Simulation summary

At the PBE0-D3(BJ)//ωB97X-D3(BJ) level, the gas-phase dissociation NbO(OH)(OiPr)2 → Nb(OH)(OiPr)2 + O (remark: not checked against measurements; a ground state's spin is unsure) shows a BDE(0 K) of 7.74 eV.

At the r2SCAN+rVV10 level, a short-circuited metal-insulator-metal stack (metal: Mo(110), insulator: wurtzite Al0.67Sc0.33N(0001)) (8 cation planes thick, ordered alloy with zigzag chains of the rarer cation, bcc Mo strained to fit the film, abrupt single-domain model, with Al in place of all the outermost cations at its top interface, polarized away from the top interface, planes counted from the interface that the polarization points away from) (remark: not checked against measurements) shows a LDOS at E_F (cation plane 1) of 0.012 per eV per cation, a LDOS at E_F (cation plane 2) of 0.0038 per eV per cation, a LDOS at E_F (cation plane 3) of 0.00038 per eV per cation, a LDOS at E_F (cation plane 4) of 7.5e-05 per eV per cation, a LDOS at E_F (cation plane 5) of 0.00026 per eV per cation and a LDOS at E_F (cation plane 6) of 0.0013 per eV per cation.

At the PBEsol on HSE06 geometries level, B on Mg's site next to Ga on Mg's site in MgO (Fm-3m) (charge +1, spin 1/2, about Cs symmetry, nucleus: O with 5 Mg at 1.97 to 2.05 Å, 2.76 Å from the atom with the most spin) (remark: this charge is never the stable one) shows a ¹⁷O isotropic hyperfine coupling constant of -44.5 MHz, a uniaxial hyperfine constant b of the oxygen-17 nucleus (A∥ = a + 2b) of -4.01 MHz, a ¹⁷O quadrupole coupling constant of 1.23 MHz and a Voronoi atomic spin population ρ of 0.038 electrons.

According to DD-r2SCAN, vanadium (V, which isn't a vacancy) on Si's site next to interstitial F in 4H-SiC (P63mc) (in its lowest form at each charge) (remark: not checked against measurements) has a lowest principal value of the force dipole tensor at defect charge q = -2, Fermi level at the top of the valence band (positive when it dilates the crystal) of 17.7 eV, an intermediate principal value of the elastic dipole tensor (positive = expansive) for charge state -2, Fermi level at the VBM of 19.7 eV and a largest principal elastic dipole component, q = -2, Fermi level referenced to and set at the VBM (positive sign for lattice dilation) of 27.6 eV.

According to GGA-PBEsol, randomly placed Mo atoms on Cu sites in copper (Fm-3m) (5.8 for every 100 sites of the host lattice, starting from ferromagnetic order) (remark: relaxed without spin) has a typical d_NN(Mo–Mo) of 3.16 angstrom, a typical nearest-neighbor distance from Mo to Cu of 2.56 angstrom and a typical d_NN(Cu–Cu) of 2.50 angstrom.

According to LAK on r2SCAN geometries, an O atom (bonded to 1 In, 1 Ga and 1 Zn; 3.92 Å from the defect) at an O vacancy with one H 3.9 Å away (charge -1; as H on metal; the missing O was bonded to 1 In and 2 Ga; the metals nearest to the vacant site are In at 1.4 Å, Ga at 1.7 Å, Zn at 2.2 Å, Ga at 2.8 Å and Zn at 3.6 Å) in amorphous In-Ga-Zn oxide (In:Ga:Zn = 1:2:1) (remark: such values missed their lab check; a learned potential made the glass; metals trap two of the electrons, and in HSE06 such forms are almost never as stable as charge +1; the sign means little, as η is near 1) has a C_Q(¹⁷O) of -3.20 MHz.

According to DD-PBE0 on HSE06 geometries, Ca_Hf-S_O in baddeleyite-type hafnium dioxide (charge +1, spin 1/2, on the O site with 3 Hf at a mean 2.08 Å, about C1 symmetry, nucleus: S with 1 O at 1.64 Å, 2 Hf at 2.50 to 2.60 Å and 1 Ca at 2.68 Å, part of the defect and with the most spin) (remark: this charge is never the stable one; the isotropic part lacks core polarization) has an isotropic ³³S hyperfine constant of 174 MHz and an anisotropic ³³S hyperfine parameter b (A∥ = a + 2b) of 51.8 MHz.

According to r2SCAN+rVV10, a gain peak (mostly the C-H stretch of CH3 bonded to N; the 3rd highest in wavenumber of 3 such) in the infrared difference spectrum (after less before, reacting groups only, field normal to the surface, 20 cm-1 line width) of the step Ti(NMe2)4 → Ti(NMe2)3* + NMe2* on (2×2)-O/Ru(0001), 0.25 ML in hcp hollow sites (slab model with a cell area of 1.0 nm²) (remark: such values missed their lab check in r2SCAN+rVV10; the product may have lower forms) has a harmonic frequency of 2631 cm⁻¹.

According to r2SCAN+rVV10, a C atom (bonded to 2 C and O, and to Al of the surface) of intact adsorbed hexafluoroacetylacetone (enol) on clean Al(111) (at a coverage of 0.91/nm²) has a minimum C–C bond length of 1.48 angstrom, a maximum bond distance r_max(C–C) of 1.52 angstrom, a bond distance R(C–O) of 1.50 angstrom, a C(adsorbate)-Al(surface) bond distance of 2.16 angstrom and a z − z(top heavy atom of the adsorbate-free surface) of 2.4 angstrom.

According to ωB97M-V/SMD//B3LYP-D4, the aqueous cleavage of the Si-As bond of SiH2(OH)-AsH2 (a cluster model of arsenic-doped silicon) by F⁻ with NH4⁺ (microsolvated by 3 additional H2O, c(preassociated etchant) = 1 mol/L, associative path) (remark: this method missed its lab check) has an electronic energy of the pre-reaction complex with respect to the separated reactants of -43.7 kJ mol⁻¹, an electronic energy of the first transition state (Si-F bond formation) relative to the separated reactants of -21.0 kJ mol⁻¹, an electronic energy ΔE of the first intermediate (an adduct) with the separated reactants as zero of -33.8 kJ mol⁻¹, an electronic energy of the silicon–arsenic bond cleavage transition state (TS2) referenced to the infinitely separated reactants of -26.5 kJ mol⁻¹, a ΔE_elec of INT2 (bond broken, new group on the center) vs. separated reactants of -31.0 kJ mol⁻¹ and an electronic energy of the hydrogen-transfer transition state (TS3) referenced to the infinitely separated reactants of -16.3 kJ mol⁻¹.

According to r²SCAN, interstitial Ti in amorphous LaAlO3 (net charge +1, Fermi energy at midgap, cell average over ground-state sites) (remark: not checked against measurements; a learned potential made the glass; charge or spin leaves the guest in some cells) has a heat of solution relative to bulk Ti of -0.38 eV and an insertion energy relative to an isolated Ti atom of -5.03 eV.

At the r2SCAN-D4/SMD//B3LYP-D4 level, the aqueous cleavage of the Si-O bond of SiH2(SiH3)-OH (a cluster model of silicon) by water (helped by H3PO4) (microsolvated by 3 extra waters, 1 mol/L etchant, associative route) (remark: this method missed its lab check; the change with temperature is unreliable) shows a log10 of the per-bond transition state theory rate in s⁻¹ at 80 °C in 1 M etchant of 2.1 and a log10 of the per-bond transition state theory rate in s⁻¹ at 160 °C in 1 M etchant of 2.5.